{"formula": "tetragonal (P4mm) KNbO3(001) sandwiched between IrO2-terminated SrIrO3(001) electrodes under short-circuit conditions", "case": "17 cation planes thick, ending in KO, cubic perovskite SrIrO3 strained to fit the film, abrupt single-domain model, planes counted from the interface that the polarization points away from", "xc": "r²SCAN+rVV10", "remark": "not checked against measurements", "out-of-plane polar displacement of cations relative to anions in cation layer 1 [Å]": -0.01, "out-of-plane polar displacement of cations relative to anions in cation layer 2 [Å]": 0.07, "out-of-plane polar displacement of cations relative to anions in cation layer 3 [Å]": 0.05, "out-of-plane polar displacement of cations relative to anions in cation layer 4 [Å]": 0.08, "out-of-plane polar displacement of cations relative to anions in cation layer 5 [Å]": 0.04, "out-of-plane polar displacement of cations relative to anions in cation layer 6 [Å]": 0.08}